DFT results

amorphous SiO2 with 4.1 OH per nm², etch step (*O)SiF3 + HCl(g) → *OH + SiClF3(g) (HCl breaking the last Si-O back bond; once the site has reacted with 2 HF), at a site where one Si atom starts bonded to F at 1.56, F at 1.57, F at 1.57, O at 1.60 Å, 1.45 nm² cell; transition-state theory on HSE06-D3(BJ)//r2SCAN+rVV10 (remark: r2SCAN+rVV10 missed its lab check on barriers; one patch of a glass that a learned potential made; one site of one small amorphous model; the surface is metastable, as it has a lower form); common logarithm of the reaction frequency per free site in s⁻¹ at 25 °C, gas supplied at 1 Torr: -14.6; common logarithm of the reaction frequency per free site in s⁻¹ at 250 °C, gas supplied at 1 Torr: -7.5; common logarithm of the reaction frequency per free site in s⁻¹ at 600 °C, gas supplied at 1 Torr: -3.6; log10 k (k in s⁻¹) at 25 °C, starting from the adsorbed state: -11.0; log10 k (k in s⁻¹) at 250 °C, starting from the adsorbed state: -1.3; log10 k (k in s⁻¹) at 600 °C, starting from the adsorbed state: 3.8
Cl-terminated Si(001)-(2×1), reaction GeCl2(g) + Cl* → GeCl3* (insertion in a surface bond) at a surface Si atom, A_cell = 2.36 nm²; transition-state theory on HSE06-D3(BJ)//r2SCAN+rVV10 (remark: not checked against measurements); log10 of the number of barrier crossings per second per free site from the gas at 1 Torr and 400 °C: -3.1; log10 of the number of barrier crossings per second per free site from the gas at 1 Torr and 600 °C: -2.0; log10 of the number of barrier crossings per second per free site from the gas at 1 Torr and 800 °C: -1.4; log10 of the number of barrier crossings per second per free site from the gas at 1 Torr and 1000 °C: -0.9; log10 k for the surface reaction of the adsorbed reactant (k in s⁻¹, 400 °C): 4.9; log10 k for the surface reaction of the adsorbed reactant (k in s⁻¹, 600 °C): 6.5